Calculated properties

DFT-r2SCAN run on cubic In2 Li1 Pd1 [#225] (remark: not checked against measurements) finished: Fermi surface area summed over both spins = 25.3 Å⁻², mean Fermi velocity = 12.2 ×10⁵ m/s, density of states at the Fermi level = 0.253 states/(eV atom)
r2SCAN with spin–orbit coupling run on orthorhombic tungsten monoboride (remark: not checked against measurements) finished: Fermi surface area summed over both spins = 41.6 Å⁻², mean Fermi velocity = 7.80 ×10⁵ m/s, density of states at the Fermi level = 0.394 states/(eV atom)
TASK run on Al3Ni [Pnma] (remark: not checked against measurements) finished: Fermi surface area summed over both spins = 19.3 Å⁻², mean Fermi velocity = 7.89 ×10⁵ m/s, density of states at the Fermi level = 0.249 states/(eV atom)
TASK run on cubic ordered Mg₀.₅Cd₀.₅Ag [#225] (remark: not checked against measurements) finished: Fermi surface area summed over both spins = 32.2 Å⁻², mean Fermi velocity = 15.5 ×10⁵ m/s, density of states at the Fermi level = 0.240 states/(eV atom)
DFT-PBEsol run on tetragonal Al1 Zr2 [#140] (remark: not checked against measurements) finished: Fermi surface area summed over both spins = 25.3 Å⁻², mean Fermi velocity = 3.39 ×10⁵ m/s, density of states at the Fermi level = 1.05 states/(eV atom)
TASK run on CsCl-type rhodium aluminide (remark: not checked against measurements) finished: Fermi surface area summed over both spins = 18.2 Å⁻², mean Fermi velocity = 9.48 ×10⁵ m/s, density of states at the Fermi level = 0.208 states/(eV atom)
LAK run on hcp lead (remark: not checked against measurements; the lattice has imaginary phonons at 295 K in one or more functionals) finished: Fermi surface area summed over both spins = 35.3 Å⁻², mean Fermi velocity = 13.5 ×10⁵ m/s, density of states at the Fermi level = 0.530 states/(eV atom)